First-principles data

* diamond cubic Si (Fd-3m), Se on Si's site next to a vacancy of Si, charge -1, spin 1/2, about Cs symmetry: PBEsol on HSE06 geometries (remark: not a gapped ground state in this method; sensitive to the k-mesh) total net spin on selenium atoms 0.01 electrons, total net spin on silicon atoms 0.99 electrons